Task: estimate the RPBE result for interfacial diffusion of O at the Cu(111)/Ti(0001) coincidence interface (4:3 surface unit cells, twist angle 30°, in-plane strain in Ti of -0.6% and -0.6%) (remark: the same calculation in r2SCAN missed its lab check; an idealized interface; the defect probably lies lower away from the interface; a lower state lies just beyond the searched zone).
Answer: energy of the interstitial O above the most stable state of O there 0.00 eV

Task: estimate the RPBE result for oxygen diffusion along the CSL heterointerface of Mo(110) and β-phase Si3N4(0001) (15:2 lattice match, 19.5° rotation, strains of 3.6% and 1.5% in Si3N4) (remark: the same calculation in r2SCAN missed its lab check; an idealized interface; metastable, as the host can rebuild around the defect; some host atoms leave their sites in the lowest form).
Answer: energy of the interstitial O above the most stable state of O there 0.00 eV